| crystal | space group | case | method | result |
|---|---|---|---|---|
| TiMoN$_{2}$ | P6$_{3}$/mmc | substitutional vanadium impurity at the Mo site, 1 in 8 | GGA-PBE | lattice constant a 2.859 Å; lattice constant c 11.12 Å; mean distance from the doped site to its 6 nearest neighbours 2.141 Å; change in volume per atom -0.704 % |
| beta-Si$_{3}$N$_{4}$ | - | C$_{N}$ defect (site 2 of 2), 1 in 24 | GGA-PBE | lattice constant a 7.703 Å; lattice constant c 2.921 Å; mean distance from the doped site to its 3 nearest neighbours 1.818 Å; change in volume per atom 0.956 % |
| RhCuAl4 | I422 | Mn substituting for Rh, 1 in 4 | GGA-PBE | lattice constant a 6.019 Å; lattice constant c 5.048 Å; mean distance from the doped site to its 10 nearest neighbours 2.543 Å; change in volume per atom -0.456 % |
| pyrite-type SnO$_{2}$ | Pa$\bar{3}$ | - | GGA-PBEsol | lattice constant a 5.117 Å |